Calculated properties

With GGA-PBEsol, we obtain for polar Pca2₁ Hf₀.₅Zr₀.₅O₂ with cation-site fractions of 6.25% Y and 6.25% Ta ((001)-oriented film at +2% biaxial strain, single Hf₁₄Zr₁₄Y₂Ta₂O₆₄ special quasirandom structure) (remark: not checked against measurements) a mean static permittivity (at fixed strain) of 27.8, a static permittivity normal to the film (at fixed strain) of 27.6, a mean optical permittivity of 5.32, a static permittivity along the long axis a (at fixed strain) of 23.1, a static permittivity along b (at fixed strain) of 32.6 and a static permittivity along the polar axis c (at fixed strain) of 27.6.
Calculations on a 4-atom cobalt nucleus on the clean GaN(10-10) surface (not reacted with the substrate) with rev-vdW-DF2 (remark: the same calculation in r2SCAN+rVV10 missed its lab check; the flat form isn't level) yield an energy of the heaped or upright form less the flat-lying form of 0.35 eV.
With a collision-limit estimate on CCSD(T)//PBE0-D3(BJ), we obtain for the gas-phase reaction TeH(NHtBu) → TeH + NHtBu (remark: not checked against measurements; spin-orbit coupling is treated only roughly) a log10 of an upper bound on the high-pressure rate constant in s⁻¹ (200 °C) of -3.5, a log10 of an upper bound on the high-pressure rate constant in s⁻¹ (300 °C) of 0.2 and a log10 of an upper bound on the high-pressure rate constant in s⁻¹ (400 °C) of 2.8.
Calculations on the reaction O-[C4H12NSi]* + RuCp2 → O-Ru(C5H5)* + [C4H12NSi]C5H5 (RuCp2 = bis(cyclopentadienyl)ruthenium) at a full inhibitor layer of bis(dimethylamino)dimethylsilane (bound by SiMe2(NMe2)2 + H* → SiC4H12N* + C2H7N; 0.7 per nm²) on methylated amorphous SiO₂ with 2.8 Si-CH₃/nm² and 1.4 OH/nm² (model of SiOCH) (A = 1.45 nm² per cell) with r²SCAN+rVV10 (remark: not checked against measurements; one patch of a glass that a learned potential made; the slab may have a lower form) yield a reaction energy (from the separated reactants to the adsorbed products) of 2.39 eV and a reaction energy (from the separated reactants to the separated products) of 3.67 eV.
Calculations on the reaction Hf(NMe2)4 → C8H23HfN4* + H* (by C-H scission, on the surface's metal atoms; Hf(NMe2)4 = tetrakis(dimethylamido)hafnium) at a full inhibitor layer of aniline (bound by aniline → C6H6N* + ½ H2; 4.5 per nm²) on clean TiN(100) (1.78 nm² slab cell, gas phase at 10 Pa) with transition-state theory on optB88-vdW//r²SCAN+rVV10 (remark: not checked against measurements; from a constrained structure, not a true saddle; with estimated vibrations) yield a log10 of the reaction probability per collision (250 °C) of -35.8.
With DD-PBE0, we obtain for chlorine substituting for oxygen in amorphous InGaZnO₄ (remark: a learned potential made the glass; not checked against measurements; some of its traps are shallow in r2SCAN, and may ionise in a larger cell) a standard deviation over sites of the transition level (+1/-1) of 0.42 eV.
Calculations on the Ti-N pair (Ti on Al's site and interstitial N) in Al [Fm-3m] (108-site supercell, 3.51 Å apart, sharing 2 host neighbours, N beside 4 Al) with r2SCAN meta-GGA (remark: not checked against measurements; the interaction reaches far, so further shells and periodic images may matter) yield a binding energy (positive if they attract) of -0.192 eV.
Calculations on the reaction N-HfCl3* + NH3 + NH3 → N-HfCl2(NH2)* + NH3·HCl (co-reactant's ligand exchange; following N-H* + HfCl4 → N-HfCl3* + HCl; the grafted Hf is bonded to one N and three NH2 of the surface) on β-Si3N4(0001) with 6.0 NH2 and 6.0 NH per nm² (1.50 nm² cell) with RPBE//r²SCAN+rVV10 (remark: r2SCAN+rVV10 missed its lab check on barriers) yield an activation barrier (from the adsorbed state) of 0.88 eV, a transition-state energy (relative to the separated reactants) of 0.57 eV and a reverse barrier (from an intermediate) of 0.56 eV.
Calculations on Si at the O position (Si_O) in hexagonal La₂O₃ (site 2d, coordinated by 4 La and 3 O at 2.60 Å on average) with r2SCAN meta-GGA yield a distance from the Si atom to its nearest neighbour, La (charge -2) of 2.67 Å and a displacement of the Si atom from the lattice site (charge -2) of 0.33 Å.
With HSE06 hybrid DFT, we obtain for Hg on Hf's site in monoclinic HfO2 [P21/c] (net spin 0 μB at charge 0 and 1 μB at charge -1) (remark: a lower electronic state was found; such values missed their lab check) a relaxation energy (charge 0, from the geometry of charge -1) of 1.44 eV and a relaxation energy (charge -1, from the geometry of charge 0) of 4.20 eV.
Calculations on lone copper atom on a free-standing one-layer 1H-WSe₂ membrane with a small pore of two neighbouring missing Se columns with rev-vdW-DF2 on r²SCAN+rVV10 geometries (remark: not checked against measurements; leaving the opening costs more) yield a barrier to pass through the sheet from where it lands of 1.36 eV.
Calculations on the gas-phase dissociative electron attachment e⁻ + CrO2Me2 → Cr(O)Me2⁻ + O with ωB97M-V//ωB97X-D3(BJ) (remark: not checked against measurements; unsure, as CCSD(T) disagrees; the double hybrid and the other functionals disagree) yield a thermochemical threshold energy at 0 K of 2.92 eV.